ZnAg2Au3 (Cmmm) (-1.5% [100] uniaxial strain) was studied in DFT (r2SCAN), where its density of states within about 0.4 eV of the Fermi energy equals 0.262 states/eV per atom, its energy difference ΔE with respect to the unstrained lattice equals 0.168 meV atom⁻¹ and its uniaxial normal stress (compression negative) equals -0.312 GPa.
Within r2SCAN+D3(BJ)-ATM, SnAlRu3Y (P63/mmc) (under biaxial strain of +3.6% in the (0001) plane, other dimensions fixed) is found to have a density of states within about 0.4 eV of the Fermi energy of 1.084 states/eV per atom, an energy difference ΔE with respect to the unstrained lattice of 46.32 meV atom⁻¹ and an average of the two in-plane principal stresses (tension taken as positive) of 10.48 GPa.
Mo2Pt2S5Te3 (P3m1) was studied in mBEEF, where its density of states within about 0.4 eV of the Fermi energy equals 0.424 states/eV per atom.
Within N12, AlIr6Zn5 (Immm) is found to have a density of states within about 0.4 eV of the Fermi energy of 0.720 states/eV per atom.
GaMnAg2Se4 (Fmm2) was studied in DFT (r2SCAN), where its density of states within about 0.4 eV of the Fermi energy equals 0.329 states/eV per atom, its spin polarization around the Fermi energy equals 68.72 % and its max. atomic spin moment m_s equals 4.106 μ_B.
Ba2SrRu3O9 (R-3m) (at 6 GPa) was studied in DFT (LDA), where its density of states within about 0.4 eV of the Fermi energy equals 0.583 states/eV per atom.
Within DFT (r2SCAN), InAu3Sb2 (Cmcm) is found to have a density of states within about 0.4 eV of the Fermi energy of 0.357 states/eV per atom.
VMnCsF6 (P-31m) was studied in DFT (r2SCAN) (remark: doubtful), where its density of states within about 0.4 eV of the Fermi energy equals 0.434 states/eV per atom and its relative energy E_rel (reference: P312 ordering) equals 39.63 meV atom⁻¹.
Within PBEsol+SOC, CuCoBa2N2 (Pmmm) is found to have a density of states within about 0.4 eV of the Fermi energy of 0.577 states/eV per atom, a max. atomic spin moment m_s of 0.757 μ_B and a maximum magnitude of the site-projected orbital moment of 0.054 μ_B.
Zn4Li6Sr (P-6m2) was studied in HISS, where its density of states within about 0.4 eV of the Fermi energy equals 0.400 states/eV per atom.
alpha-Ta3Ge (ε_biax = +3% in the (001) plane) was studied in DFT (PBEsol), where its density of states within about 0.4 eV of the Fermi energy equals 0.681 states/eV per atom, its energy difference ΔE with respect to the unstrained lattice equals 34.33 meV atom⁻¹ and its average of the two in-plane principal stresses (tension taken as positive) equals 10.56 GPa.
TiS2 (Pa-3) was studied in LDA (VWN), where its density of states within about 0.4 eV of the Fermi energy equals 0.703 states/eV per atom.
Within WC, pyrochlore V2Lu2O7 (NM calculation) is found to have a density of states within about 0.4 eV of the Fermi energy of 0.874 states/eV per atom.
ordered Zr2PtZn0.75Hg0.25 (Immm) was studied in MVS, where its density of states within about 0.4 eV of the Fermi energy equals 0.927 states/eV per atom.
Within GFN1-xTB (tight binding), PbSi7C3Ge5 (R3m) is found to have a density of states within about 0.4 eV of the Fermi energy of 0.101 states/eV per atom.
HfNb6C2N5 (Imm2) (at 16 GPa) was studied in DFT (PBEsol), where its density of states within about 0.4 eV of the Fermi energy equals 0.395 states/eV per atom.